Computed values

formula, system, functional, remark, result
the aqueous cleavage of the Hf-O bond of Hf(OH)3-OTi(OH)3 (a cluster model of doped or mixed HfO2) by HCl, "3 further explicit waters, etchant at 1 mol/L, its parts already together, a path on which the metal first binds the new group", r2SCAN-D4/SMD//B3LYP-D4, "this method missed its lab check; includes the metal's uptake of water; the metal may hold too few waters; forms with a further bridge, which can be much lower, were left out", "product-complex free energy at 25 °C, referenced to the free reactants -31.4 kJ mol⁻¹"
wurtzite GaN, "substitutional rhodium on the gallium site (Rh_Ga), defects of charge +2 at 1×10²⁰ cm⁻³, no scattering by free electrons or holes, mean over crystal directions", PBEsol (partly with r2SCAN force constants) + T-matrix and Boltzmann transport, "the same calculation in r2SCAN missed its lab check on dopants that give free carriers; the defect's scattering is probably a little low; from a small supercell, whose images affect the defect strongly", phonon thermal conductivity at 300 K with mean free paths limited to 20 nm by boundary scattering 15.3 W/(m·K); phonon thermal conductivity at 300 K with mean free paths limited to 100 nm by boundary scattering 32.4 W/(m·K); phonon thermal conductivity at 300 K with mean free paths limited to 1000 nm by boundary scattering 63.9 W/(m·K)
adsorbate-free Cu₂O(111), "ordered monolayer of the phosphonic acid C2H7O3P (R-PO(OH)2 → RPO3H* + H*, R = ethyl, H* on a surface anion), molecular coverage 4.84 nm⁻², 3 per periodic cell", rev-vdW-DF2, "not checked against measurements; a non-stoichiometric surface may be more stable; not every molecule is bonded to the surface; protons moved, so the layer isn't quite the equation's product; includes a rearrangement of the surface", energy change per molecule on reaction of the gas with the uncoated surface (negative if energy is released) -2.07 eV; reaction energy per unit area relative to the uncoated surface and gas-phase molecules (negative = favorable) -10.0 eV/nm²
pristine ruthenium (0001) substrate, "F atom (bonded to W, and to Ru of the surface; F-W 2.14 Å, F-surface Ru 2.22 Å) of intact adsorbed WF6, adsorption density 0.99 nm⁻²", RPBE ΔSCF on r2SCAN+rVV10 geometries, not checked against measurements, F 1s CLS vs. W-bonded F in gas-phase WF₆ (WF of the adsorbate-free surface added) -5.20 eV
Pca2_1 HfO₂ (001) slab in vacuum (6 cation layers), "polar along c, 1×2 in-plane supercell, 2 ion pairs adsorbed (OH⁻ on the positive side, H⁺ on the negative side), 2 substitutional neodymium on hafnium sites and 1 oxygen vacancy per 52 Å² supercell, dopants in the cation plane nearest the negative polar surface", r2SCAN on r2SCAN+rVV10 geometries, the same calculation in r2SCAN+rVV10 missed its lab check; the doped film is only metastable with the dopants in the middle, segregation energy from the film's middle (negative if favorable) -0.668 eV per Nd
the reaction cyclo[C(CH2CH3)(SiCl)CHCHCHCH]* → (EtCp)* + SiCl* on Ni/Si-terminated NiSi(111), -, optB88-vdW//rev-vdW-DF2, not checked against measurements; the surface itself rearranges, "reaction energy E_rxn, non-interacting separate adsorbates -0.78 eV"
β-Si₃N₄(0001) with a mixed termination of 6.0 NH₂ nm⁻² and 6.0 NH nm⁻², "etch step (*N)2(*NH)Si(CH3) + HF(g) → (*N)2SiF(CH3)···*NH2 (HF adding across the Si-N back bond (to *NH)), periodic slab with a lateral area of 1.50 nm²", HSE06-D3(BJ)//r2SCAN+rVV10 with a ωB97M-V cluster correction, not checked against measurements, energy of adsorption before reaction (negative = favourable) -0.73 eV; reaction energy from separated reactants to product 0.57 eV
Hf(CH3)Cp adsorbed on Hf/N-terminated HfN(100), -, r2SCAN+rVV10//rev-vdW-DF2, the same calculation in rev-vdW-DF2 missed its lab check; the program warned about an electronic state, formation energy E_f with respect to solid hafnium and gaseous CH₄ and H₂ 4.70 eV
cassiterite (SnO₂), "substitutional silver on the tin site (Ag_Sn), charge-state-specific ground-state geometry", r²SCAN, not checked against measurements, "minimum principal component of the elastic dipole tensor, charge state +1, Fermi level at the valence band maximum (positive for expansion) -6.1 eV; intermediate principal value of the elastic dipole tensor (positive = expansive) for charge state +1, Fermi level at the VBM -2.1 eV; highest principal component of the elastic dipole tensor, P_max (charge state +1, Fermi level at the valence band maximum, positive for expansion of the host) -2.0 eV"
polar orthorhombic (Pca21) HfO₂ with Al on 18.8% of the cation sites and compensating vacancies on 4.69% of the O sites, "zero external stress, single Hf₂₆Al₆O₆₁ SQS cell, concerted ferroelectric switching by O migration across the cation layers via Pbcm", r2SCAN+rVV10, not checked against measurements; the polar phase is strongly distorted, "ferroelectric switching energy barrier 159.0 meV per formula unit; ΔE(reversed − initial), same dopant site occupancy -16.1 meV per formula unit; switched charge density along c divided by two (P_s) 85.3 μC cm⁻²"
Mo(NH)I(ads) on β-Mo₂N(001) (Mo/N-term.), -, rev-vdW-DF2, the program warned about an electronic state, net Bader charge of the adsorbate -0.59 e; Δφ on adsorption at 1.08 nm² per adsorbate -0.19 eV; top harmonic vibrational frequency of the adsorbed species 3404 cm-1
reaction HCl* → Cl* + H* on Si-terminated C54-TiSi2(111) precovered with 7.3 Cl per nm², simulation cell of 1.36 nm² in the surface plane, harmonic transition-state theory on optB88-vdW//rev-vdW-DF2, "the same calculation in rev-vdW-DF2 missed its lab check on clean surfaces' barriers; the surface itself rearranges; an adsorbed state may be short-lived; the layer has a lower arrangement that the search missed; counts from the reactant's rearranged layer; the top may be too high, as its layer is in a higher form than the reactant's; may include a further rebuilding of the surface", "log10(k_rev/s⁻¹) at 300 °C, per site at unit coverages 1.4"